DFT-PBE gives AlB2-type ZrB2 a density of states within about 0.2 eV of the Fermi level of 0.105 states/eV per atom, a Drude plasma energy (mean over directions) of 4.360 eV, a Drude plasma energy (in the basal plane) of 4.426 eV, a Drude plasma energy (along c) of 4.225 eV, a resistivity times mean free path, ρλ (mean over directions) of 23.46 10⁻¹⁶ Ω m² and a resistivity times mean free path, ρλ (in the basal plane) of 22.71 10⁻¹⁶ Ω m².
DFT-PBEsol predicts that RuTiCN (space group P3m1) has a density of states within about 0.2 eV of the Fermi level of 0.529 states/eV per atom.
DFT-PBEsol gives the Hf-Nb compound Hf2Nb (space group P-3m1) (under 4 GPa pressure) a density of states within about 0.2 eV of the Fermi level of 0.968 states/eV per atom.
DFT (r2SCAN) gives vanadium selenide (V3Se4) (space group C2/m) a density of states within about 0.2 eV of the Fermi level of 0.351 states/eV per atom, a spin polarisation near the Fermi level of 38.32 % and a largest spin moment on one atom of 1.986 μB.
DFT (r2SCAN) gives ordered Sn1.5Si0.5C (space group P3m1) ((0001)-plane biaxial strain: +2.4%, cell clamped out of plane) a density of states within about 0.2 eV of the Fermi level of 0.293 states/eV per atom.
DFT-PBE gives zirconium niobium silicide (ZrNbSi2) (space group Pmmm) (under 7.5 GPa pressure) a density of states within about 0.2 eV of the Fermi level of 0.551 states/eV per atom.
DFT (r2SCAN) gives nickel cadmium germanide (Ni4Cd3Ge3) (space group P2/m) (under 10 GPa pressure) a density of states within about 0.2 eV of the Fermi level of 0.305 states/eV per atom.
DFT (r2SCAN) gives Cr3Si-type Ta3Si a density of states within about 0.2 eV of the Fermi level of 1.015 states/eV per atom.
DFT (LDA) gives ordered W0.5Mo0.5N (space group Pmm2) a density of states within about 0.2 eV of the Fermi level of 0.521 states/eV per atom and a mean Fermi velocity of 5.260 10⁵ m/s.
r²SCAN+rVV10 predicts that HfTaSi2 (space group P4/mmm) has a density of states within about 0.2 eV of the Fermi level of 0.473 states/eV per atom and a mean Fermi velocity of 5.420 10⁵ m/s.
GFN1-xTB (tight binding) predicts that NbWS3Se (space group P3m1) ((0001) in-plane biaxial strain of -2.4%) has a density of states within about 0.2 eV of the Fermi level of 0.741 states/eV per atom, an energy relative to the unstrained cell of 11.32 meV/atom and a mean in-plane stress, positive in tension of -4.771 GPa.
DFT (r2SCAN) gives tetrataenite (NiFe) a density of states within about 0.2 eV of the Fermi level of 0.619 states/eV per atom, a mean Fermi velocity of 5.018 10⁵ m/s, a spin polarisation near the Fermi level of -53.58 % and a largest spin moment on one atom of 2.963 μB. In experiments on Fe0.5Ni0.5 (alloy, Fm-3m), the ordered moment is 2.54 μB (single crystal, for Fe, 300 K, disordered, neutron scattering).
PW91 predicts that the Pt-Au compound PtAu (space group Pm-3m) has a density of states within about 0.2 eV of the Fermi level of 0.687 states/eV per atom and a mean Fermi velocity of 4.976 10⁵ m/s.
rev-vdW-DF2 predicts that BeCu2SiC2 (space group P-6m2) has a density of states within about 0.2 eV of the Fermi level of 0.228 states/eV per atom.
DFT-PBEsol gives the Ag-Cu-In compound Ag2CuIn (space group P4/mmm) (under 16 GPa pressure) a density of states within about 0.2 eV of the Fermi level of 0.266 states/eV per atom.
optB88-vdW gives ordered Ta0.25Nb0.75P (space group R-3m) a density of states within about 0.2 eV of the Fermi level of 0.760 states/eV per atom.